crystal; system; method; remark; result
Ir(111)-(2×2)-O (θ = 1/4, fcc sites); "C atom (bonded to 3 H and N; one of 6 alike) of intact adsorbed SiH(NMe2)3, coverage = 0.98/nm2"; RPBE ΔSCF on r2SCAN+rVV10 geometries; "not checked against measurements; at best metastable, as a reacted form is lower"; C 1s core-electron binding energy shift (ΔCEBE) from C attached to 3 H and one N in gaseous (Me2N)3SiH, with the substrate's pre-adsorption work function φ added -0.32 eV
gas-phase reaction CoCl2(thf) → CoCl2 + THF; thf: tetrahydrofuran; a collision-limit estimate on r2SCAN-D4//PBE0-D3(BJ); not checked against measurements; "log10 of an upper bound on the high-pressure rate constant in s⁻¹ at 200 °C 7.5; log10 of an upper bound on the high-pressure rate constant in s⁻¹ at 300 °C 9.2; log10 of an upper bound on the high-pressure rate constant in s⁻¹ at 400 °C 10.4"
formation of solid ruthenium from RuO4(g) and 4 SiH4(g) with release of 4 SiH3OH(g); -; ωB97M(2) with measured sublimation enthalpies; the same calculation in ωB97M-V missed its lab check; change in enthalpy on reaction, ΔH, at 298 K -10.09 eV
the aqueous equilibrium [Fe(H2O)6]²⁺ + C4H4O6²⁻ ⇌ [Fe(C4H4O6)(H2O)3] + 3 H2O; ligand, in any protonation state: L-tartrate; LC-ωPBE-D3(BJ)/SMD//B3LYP-D4 with no outer waters; "the same calculation in ωB97M-V/SMD missed its lab check; the method's mean absolute error on like measurements is 8.8 log units"; decadic logarithm of the complexation constant at 25 °C 11.0
amorphous multicomponent oxide with In, Ga and Zn cations in a mole ratio of 2:2:1; "O atom (bonded to 2 Ga and 1 Zn; 3.15 Å from the defect) at interstitial H (charge -1; as a hydroxyl; nearest metals In at 2.5 Å, Zn at 2.5 Å, In at 2.9 Å, Zn at 3.0 Å and In at 3.2 Å)"; r2SCAN; "not checked against measurements; a learned potential made the glass; metals trap two of the electrons, and in HSE06 such forms are almost never as stable as charge +1; includes a lasting rearrangement of the glass; without the cell's charged background, about 0.2 eV higher per unit of positive charge; with the core hole its sign may differ"; "initial-state ΔBE(O 1s) vs. the O mean in the defect-free film -0.21 eV; initial-state chemical shift of the O 1s XPS binding energy from the same atom's defect-free value -0.38 eV"
gas-phase dissociative electron attachment e⁻ + CuMe → Cu⁻ + CH3; -; CCSD(T)//ωB97X-D3(BJ); not checked against measurements; thermodynamic threshold energy at 0 K 1.25 eV
a-InGaZnO4 at a low density of 4.75 g/cm³; Zn atom (bonded to 4 O at 1.97 to 2.02 Å), sample 5, generated by quenching, no defect introduced; HSE06 on r2SCAN geometries; "such values missed their lab check; a learned potential made the glass"; ⁶⁷Zn NQCC (C_Q) 29.7 MHz
F-terminated bixbyite In2O3(111) (3.4 F nm⁻²); reaction InBr* + 2 F* → In vacancy + InF2Br(g) at a top In atom (originally bonded to 3 O and 3 F), surface unit cell of 1.78 nm²; r2SCAN+rVV10; not checked against measurements; desorption energy of the volatile etch product 6.33 eV